## ZrC [Fm-3m, cubic], cleavage on the (100) plane, cleaved between atomic layers 2.36 Å apart, each surface terminated by both Zr and C
RPBE on rescaled r2SCAN geometries results
remark: not checked against measurements
relaxed work of separation (both faces together, in the 1×1 cell): 2.85 J/m²
rigid work of separation (both faces together, unrelaxed): 3.02 J/m²
peak traction (in rigid separation, estimated at r2SCAN's peak opening): 24.1 GPa

## Nb [Im-3m], Al on Nb's site at the coherent twin boundary on (112), after sliding sideways from the ideal structure
r2SCAN results
remark: not checked against measurements; the reference site may not be converged
segregation energy (on the site nearest the fault plane, negative if bound): -0.099 eV

## V_N near the Si3N4/Si(111) interface, distance to interface 2 = 5.1 Å, in a-Si3N4, Si coordination number 3
HISS results
remark: one site in one model; a metastable level in HSE06; not converged with the cell's size; the same calculation in HSE06 missed its lab check
transition level above valence band of Si (0/-1): 0.69 eV

## c-In2O3, substitutional C on the O site (CO), charge state +2
r2SCAN results
Bader charge of O (one atom 2.8 Å from the defect's centre): -1.26 e
Bader charge of O (one atom 3.0 Å from the defect's centre): -1.28 e
Bader charge of O (one atom 3.1 Å from the defect's centre): -1.26 e
Bader charge of O (one atom 3.2 Å from the defect's centre): -1.27 e
Bader charge of In (one atom 3.2 Å from the defect's centre): 1.54 e
Bader charge of O (one atom 3.3 Å from the defect's centre): -1.26 e

## gas-phase reaction Zr(OMe)4(PH3) → Zr(OMe)4 + PH3
PBE0-D3(BJ) results
Zr-P distance to the leaving ligand in the reactant: 3.184 Å
total Wiberg-Mayer bond order to the leaving ligand: 0.17
relaxed force constant of the bond that breaks: 7 N/m
Bader charge on the leaving ligand in the reactant: 0.04 e
electronic dissociation energy to unrelaxed fragments: 29 kJ/mol

## the gas-phase dissociative electron attachment e⁻ + SnMeF → SnF + CH3⁻
PBE0-D3(BJ)//ωB97X-D3(BJ) results
remark: not checked against measurements
thermochemical threshold energy at 0 K: 2.44 eV

## α-phase Al2O3(0001) surface after hydroxylation, with an areal density of bridging OH of 15.3 nm⁻², reaction O-H* + Hf(NEt2)4 → O-Hf(NEt2)3* + HNEt2 (first ligand exchange), surface supercell of 1.37 nm²
rev-vdW-DF2//r2SCAN+rVV10 results
remark: r2SCAN+rVV10 missed its lab check on barriers; a higher saddle may lie on the way; includes a rearrangement after desorption
overall barrier (largest rise from any state to a later one, desorption included): 0.74 eV

## Pd/1H-MoSe2 monolayer with one upper-face Se monovacancy (one Pd atom, no substrate)
rev-vdW-DF2 on r2SCAN+rVV10 geometries results
remark: the same calculation in r2SCAN+rVV10 missed its lab check
binding energy (at its deepest site, against the free atom, positive if bound): 4.24 eV
energy relative to the free atom (at the transition state for passing through): 0.41 eV
energy relative to an adatom on the pristine sheet (at its deepest site): -2.07 eV
energy relative to an adatom on the pristine sheet (at the transition state for passing through): 2.59 eV

## zinc blende AlN co-doped with 25% Ca and 12.5% Ta on the cation sites, fully relaxed, single Al30Ca12Ta6N48 SQS
LDA results
remark: not checked against measurements
lattice constant a: 4.577 Å

## SiClCH3/RuSi(110) (CsCl-type, Ru/Si-terminated)
rev-vdW-DF2 results
shortest bond from adsorbate Si to surface Ru: 2.45 Å
shortest bond from adsorbate Si to surface Si: 2.92 Å
C-H bond length within the adsorbate: 1.10 Å
C-Si bond length within the adsorbate: 1.88 Å
Si-Cl bond length within the adsorbate: 2.12 Å

## a-Ta2O5 (4.7 OH/nm²), reaction O-H* + Hf(NMe2)4 → O-Hf(NMe2)3* + HNMe2 (Hf(NMe2)4 = tetrakis(dimethylamido)hafnium) at a full inhibitor layer of butanethiol (bound by BuSH + OH* → C4H9S* + H2O; 3.1 per nm²), less one molecule per cell,, 10 Pa gas pressure, 1.27 nm² cell
transition-state theory on rev-vdW-DF2//r2SCAN+rVV10 results
remark: not checked against measurements; an upper limit; one patch of a glass that a learned potential made; the slab has a lower form; with estimated vibrations
log10 of the reaction probability per collision (250 °C): 0.0

## Si(111), with one H on each top Si atom, etch step (*Si)3SiF + HF(g) → (*Si)2SiF2 + *SiH (HF breaking the Si-Si back bond), 1.15 nm² cell
transition-state theory on RPBE//r2SCAN+rVV10 results
remark: r2SCAN+rVV10 missed its lab check on barriers
log10 of the rate of crossing the barrier in s⁻¹ (from the gas at 1 Torr, per free site, 25 °C): -27.5
log10 of the rate of crossing the barrier in s⁻¹ (from the gas at 1 Torr, per free site, 250 °C): -14.4
log10 of the rate of crossing the barrier in s⁻¹ (from the gas at 1 Torr, per free site, 600 °C): -7.4

## SiN:H (amorphous, H content 20 at.%, model Si44N62H26), reaction Si-H + HBr → Si-Br + H2 of one molecule with one Si-H bond, one 1.48 Å bond selected for low TS energy, d(Si–H) = 1.48 Å and d(Si–N) = 1.74, 1.75, 1.78 Å at the attacked Si, leaving H bonded to 1 Si
r2SCAN on r2SCAN+rVV10 geometries results
remark: the same calculation in r2SCAN+rVV10 missed its lab check on reaction energies; the glass is a bond-switching model
reaction energy (from the free gas and the empty glass, with the by-product removed to the gas, negative if favourable): -0.60 eV

## hydroxylated hexagonal La2O3(0001), with 10.0 OH per nm², surface O atom (bonded to 2 La, and to Hf of the adsorbate; 0.3 Å below the adsorbate-free surface's top heavy atom) beside the adsorbed product of the step O-H* + Hf(NMe2)4 → O-Hf(NMe2)3* + HNMe2, coverage 0.83 per nm²
PBEsol ΔSCF on r2SCAN+rVV10 geometries results
remark: its lab check passed, but had no case like this; one of several forms of this termination; the surface is metastable, as it has a lower form; the substrate's O line converged slowly; the product may have lower forms; a little less sure, as it converged slowly
core-level O 1s binding-energy shift (relative to the substrate's own line): 0.17 eV

## solid Mn(CO)5H, molecular crystal, space group C2/c, 4 formula units per primitive cell
r2SCAN-D4//rev-vdW-DF2 results
remark: the same calculation in rev-vdW-DF2 missed its lab check on differences between like compounds; melting and decomposition are ignored; this method overstates metal-organics' vapor pressures, on average over tenfold
log10 of the vapor pressure in Pa (-100 °C): -2.3
log10 of the vapor pressure in Pa (-50 °C): 1.6
log10 of the vapor pressure in Pa (0 °C): 4.1
log10 of the vapor pressure in Pa (25 °C): 5.0
sublimation temperature at a vapor pressure of 1 Torr: 232 K

## H-capped 4H-SiC(000-1), neutral S atom on C's site, simulation cell of area 0.98 nm²
HSE06-D3(BJ)//r2SCAN+rVV10 results
remark: r2SCAN+rVV10 missed its lab check; a state is metallic, and so sensitive to the k-mesh; its electronic state is in doubt
segregation energy from the fifth atomic layer to the top atomic layer, with that site's H gone to the gas as ½ H2 (negative if favourable): -2.26 eV

## aqueous conversion of [Cu(HSO4)(H2O)3] (distorted seesaw, singlet, ligand bound by 1 sulfuryl O, protonated at sulfuryl O) to [Cu(HSO4)(H2O)] (linear, singlet, ligand bound by 1 sulfuryl O, protonated at sulfuryl O), balanced by liquid water; ligand, in any protonation state: sulfate
r2SCAN-D4/SMD//B3LYP-D4 with no outer waters results
remark: not checked against measurements
standard Gibbs energy change at 25 °C: 10.9 kJ/mol

## W [Im-3m, cubic], substitutional Zr atom (ZrW)
r2SCAN results
relaxation volume (216-site supercell): 4.4 Å³
distance from the defect atom to the nearest W atom: 2.79 Å
Bader charge of the Zr defect atom: 1.30 e

## single gas-phase pair of neutral Te and Ir atoms, pair energy minus the sum of the isolated-atom energies, lowest state found
scalar-relativistic r2SCAN results
remark: not checked against measurements
interaction energy (0.4 Å apart): 8605.8 eV
interaction energy (0.45 Å apart): 5982.7 eV
interaction energy (0.5 Å apart): 4305.2 eV
interaction energy (0.6 Å apart): 2392.0 eV
interaction energy (0.7 Å apart): 1377.9 eV
interaction energy (0.8 Å apart): 816.3 eV

## Ba-substituted polar orthorhombic ZrO2 with Ba on 6.25% of cation sites and 3.12% of the O sites vacant to compensate it, 0 GPa, one Zr30Ba2O62 quasirandom supercell, lowest of the unconstrained ferroelectric switching paths found, 32 formula units
r2SCAN+rVV10 results
remark: not checked against measurements
switching barrier: 21.2 meV per formula unit

## SiH(NMe2)3 adsorbed on amorphous HfO2 with 6.7 OH per nm², molecularly adsorbed at 0.84 per nm²
r2SCAN+rVV10 results
remark: one small patch, and a learned potential made the glass
net Bader charge on the adsorbate: 0.05 e
vacuum level shift on adsorption: -0.38 eV

## Al(CH3CH(CH2)CH3)2(CH2CHCH2) adsorbed on Al/Ni-terminated NiAl(110)
rev-vdW-DF2 results
remark: this method missed its lab check on binding energies; some starts fell apart, so it may be short-lived
harmonic free energy of adsorption at 10 Pa (200 °C): -0.13 eV
harmonic free energy of adsorption at 10 Pa (300 °C): 0.18 eV
harmonic free energy of adsorption at 10 Pa (400 °C): 0.48 eV

## Ca-substituted polar orthorhombic ZrO2 with Ca on 3.12% of cation sites and 1.56% of the O sites vacant to compensate it, (111) film with εxx = εyy = -1% in the film plane, one Zr31CaO63 SQS supercell, homogeneous reversal via space group Pbcm, O atoms traversing the cation planes
r2SCAN results
remark: not checked against measurements
switching barrier: 138.6 meV per formula unit
energy of the reversed state relative to the start, with the dopants left in place: 0.3 meV per formula unit
spontaneous polarization (half the charge switched along c): 65.5 μC/cm²

## oxidative-addition channel of the gas-phase Rh(acac)(CO) + H2O reaction leading to RhH(acac)(OH)(CO), acac: acetylacetonate
ωB97X-D3(BJ) results
Hirshfeld charge on the Rh in the product: 0.45 e